DFT results

Ca₃Ag₂In₄ (#12) by r2SCAN -> states at the Fermi level per eV per atom of its element (Ca 3d) 0.33, states at the Fermi level per eV per atom of its element (Ag 4d) 0.042, states at the Fermi level per eV per atom of its element (In 5s) 0.026, states at the Fermi level per eV per atom of its element (In 5p) 0.49
CdV2O6 (C2/m) by r²SCAN + SOC -> valence spin splitting 0.00 meV, valence spin splitting coefficient α 0.00 eV Å, conduction spin splitting 0.00 meV, conduction spin splitting coefficient α 0.00 eV Å